- Sc6SiGeC2 (Fm-3m), -0.8% biaxial strain in the (001) plane: SevenNet-0 (machine-learned potential) lowest optical phonon at the zone centre (negative if imaginary) -92.75 cm⁻¹